{"compound": "Ti2Cu3Al", "space_group": "Cmmm", "method": "r²SCAN", "lattice constant a [Å]": 4.155, "lattice constant b [Å]": 12.79, "lattice constant c [Å]": 3.136, "density [g/cm³]": 6.247, "mean distance to the nearest neighbour [Å]": 2.550, "shortest distance between two atoms [Å]": 2.488}
{"compound": "Mg2CuAlSe4", "space_group": "I-42m", "system": "substitutional Na impurity at the Mg site, 1 out of 8", "method": "r²SCAN", "substitution energy [eV]": 1.63}